MAX-phase Ti<sub>2</sub>AlN(11-20) surface, film 5.9 angstroms in thickness | PBEsol | density of states within about 0.2 eV of the Fermi energy 0.670 states/eV per atom
MnP-type NiSi(001) surface, film 8.3 angstroms in thickness | PBEsol | density of states within about 0.2 eV of the Fermi energy 0.474 states/eV per atom
tetragonal LaPd<sub>2</sub>Al<sub>2</sub>(100) surface [P4/nmm], film 4.4 angstroms in thickness | PBE | density of states within about 0.2 eV of the Fermi energy 0.665 states/eV per atom
tetragonal VAl(110) surface [P4/mmm], film 7.6 angstroms in thickness | PBEsol | density of states within about 0.2 eV of the Fermi energy 0.793 states/eV per atom
fcc Pd(111) surface, film 6.7 angstroms in thickness | PBEsol | density of states within about 0.2 eV of the Fermi energy 2.423 states/eV per atom
HfSe2 [P63/mmc] | LDA (remark: doubtful) | density of states within about 0.2 eV of the Fermi energy 0.196 states/eV per atom
orthorhombic PtPdSi<sub>2</sub> [Pmc2<sub>1</sub>] | r2SCAN | density of states within about 0.2 eV of the Fermi energy 0.225 states/eV per atom
hexagonal ScAuGe [P6<sub>3</sub>mc] | r2SCAN (remark: doubtful) | density of states within about 0.2 eV of the Fermi energy 0.140 states/eV per atom
tetragonal TaRuCoAl(110) surface [P4mm], film 6.6 angstroms in thickness | revPBE (remark: doubtful) | density of states within about 0.2 eV of the Fermi energy 0.521 states/eV per atom
MoP [P-6m2], (11-20) surface, 9.6 Å film | PBE | density of states within about 0.2 eV of the Fermi energy 0.894 states/eV per atom
S phase (MgCuAl<sub>2</sub>), (001)-oriented surface, film 7.0 angstroms in thickness | PBE | density of states within about 0.2 eV of the Fermi energy 0.398 states/eV per atom
AgAu, thin film exposing the (101) face, ~10 Å thick ({111} of the parent cubic lattice) | PBE | density of states within about 0.2 eV of the Fermi energy 0.312 states/eV per atom